Simulation summary

BNbO4 in F-43m; GGA-PBEsol; bulk modulus B: 133 GPa
Mg2Hg2ZnS5 in R3m, -2.25% biaxial strain in the (11-20) plane; r²SCAN (remark: without LO-TO splitting); top zone-centre optical mode: 404 1/cm
Ca2Fe3CoSi2P2 in C2; MACE-MPA-0 (machine-learned potential); shear sound speed (polycrystalline): 4.041 km/s; Debye temperature from elastic wave velocities: 541.7 K
Mg2MnRuAl2 in Cmmm; GGA-PBEsol; net spin moment: 0.45 μB per atom
PtCu3 in Cmmm, on the lattice of PtPd3; r²SCAN; electrical resistivity at 300 K: 9.3 uOhm cm [expt.: unstrained PtCu3 (Fm-3m): resistivity 1.8 μΩ cm (298 K, disordered, phonon part only)]
Pt3Cu2Ge in Cmmm; GGA-PBEsol; volumetric mass density: 15.85 g/cc; nearest-neighbor distance averaged over all atoms: 2.609 Å; unit cell dimension a: 3.970 Å; b: 11.73 Å; unit cell dimension c: 3.531 Å; mean distance d_avg of the 12 nearest atoms from the Pt site: 2.693 Å
In2B2AsP3 in Pm; r2SCAN-L; computed bandgap: 0.29 eV
ZrSiC2 in P3m1, +1.2% biaxial strain in the (0001) plane; r²SCAN; strain along the (0001) plane normal: -1.239 %
ordered GeS0.8Te0.2 in I-4m2; HISS (remark: doubtful: it relaxed to a cell whose proportions differ from the given one's by over 8%); computed bandgap: 0.00 eV
Ta2V3Re in R-3m; HSE; N(E) within ~0.2 eV of EF: 0.320 states/eV per atom; VRH shear modulus G: 113.2 GPa; VRH-averaged elastic modulus E: 295.5 GPa; second-order elastic constant C11: 386.9 GPa; second-order elastic constant C12: 176.1 GPa; second-order elastic constant C13: 185.3 GPa
LuTiGa in P4/nmm; MACE-MPA-0 (machine-learned potential) (remark: doubtful: it relaxed to a cell whose proportions differ from the given one's by over 8%); second-order elastic constant C44: 41.54 GPa; VRH Poisson's ratio: 0.287; vL (polycrystal): 4.203 km/s; shear sound speed (polycrystalline): 2.296 km/s; Debye temperature from elastic wave velocities: 277.8 K
TiNbIn in I4mm; r2SCAN+SOC; formation energy per atom: -0.10 eV atom⁻¹
MoAg3 in Pmmm; GGA-PBEsol; vL (polycrystal): 4.543 km/s; shear sound speed (polycrystalline): 2.176 km/s; Debye temperature from elastic wave velocities: 287.6 K
Cu5Ag in P2/m; HSE; average volume per atom: 13.0 A^3/atom
MgSc2SiO6 in R-3; GGA-PBEsol; second-order elastic constant C33: 252.6 GPa; second-order elastic constant C44: 80.15 GPa; VRH Poisson's ratio: 0.245; vL (polycrystal): 8.269 km/s; shear sound speed (polycrystalline): 4.806 km/s; Debye temperature from elastic wave velocities: 740.8 K
RbKS in F-43m; PET-OMat-S (machine-learned potential); vL (polycrystal): 3.405 km/s; shear sound speed (polycrystalline): 1.793 km/s; Debye temperature from elastic wave velocities: 178.3 K
AuGaTe2 in P3m1; rVV10 (remark: without LO-TO splitting); top zone-centre optical mode: 229 1/cm
Cs2RbKCl2F2 in P2/m; WC (remark: doubtful: it includes the strain energy of another functional's geometry); ΔH_mix relative to Cs2RbKF4 (P2/m) and Cs2RbKCl4 (P2/m): 93.39 meV per atom
Cu3GeN in Pm-3m; HSE; N(E) within ~0.2 eV of EF: 0.379 states/eV per atom
PtRhIn2 in P4/mmm; r2SCAN+rVV10+SOC; N(E) within ~0.2 eV of EF: 0.345 states/eV per atom
AuHg2BSe2S2 in Pmn2_1; r2SCANh; computed minimum vertical band gap: 1.508 eV
Hf2TaW2N5 in P3m1; MACE-MPA-0 (machine-learned potential); formation energy per atom: -0.85 eV atom⁻¹
ZrAl2Ge in I4/mmm; MS1; N(E) within ~0.2 eV of EF: 0.393 states/eV per atom; avg. Fermi velocity vF: 5.325 10⁵ m/s
La2YInN in P4/mmm; PET-OMAD-S (machine-learned potential); average volume per atom: 24.9 A^3/atom